First-principles data

Q: What does PBEsol ΔSCF on HSE06 geometries give for a Si atom (bonded to 1 N at 1.82 Å and 3 Si at 2.37 to 2.42 Å; bonded to the added N; 2.0 Å into the Si from the interface) at a Si dangling bond (backed by three Si, a centre of the Pb family) with N in place of the Si (charge 0; 1.1 Å into the Si from the interface) in a stack of SiO2/Si(001) (model 3) (remark: atoms' shifts narrowly missed their lab check; one small model of the interface; the frozen core made Si's shifts 12% too large in test molecules)?
A: The Si 2p core-level shift relative to the mean binding energy inside defect-free Si is 0.72 eV, the Si 2p ΔBE (initial-state part, ref. mean BE inside the Si without the defect) is 0.55 eV and the final-state shift ΔE_FS(Si 2p) from the mean line inside defect-free Si is 0.17 eV.